Q: What does HSE06 hybrid DFT give for rhombohedral Al$_2$NP(11$\bar{2}$0) (R3m) (8.7-Å-thick slab)?
A: The calculated band gap is 1.53 eV.